Simulation summary

At the MACE-MPA-0 (machine-learned potential) level, a neutral H interstitial in AlInCu<sub>2</sub>O<sub>4</sub> [C2/m] (-0.5% biaxial epitaxial strain on (001) (ordered-phase indexing), 32-atom simulation cell, elemental phases as reference) shows an E<sub>f</sub> of 0.40 eV.
At the PBEsol level, Cu<sub>5</sub>Ni [C2/m] shows a V/N of 11.2 Å³/atom.